According to HSE12, a (11-20)-oriented Al2AsSb surface [P3m1] (slab thickness = 4.2 Å) has an EA of 3.5 eV.
According to DFT-r2SCAN, the (010) surface of Y4N2S2Se [C2/m] (3.8 Å film) has an EA of 3.0 eV.
At the DFT-PBEsol level, a (010)-oriented Mg2Nb2O7 surface [C2/m] (slab thickness = 13.1 Å) shows an EA of 3.5 eV.
According to DFT-r2SCAN, the (10-10) surface of PbSnS2 [P-3m1] (4.7 Å film) has an EA of 3.9 eV.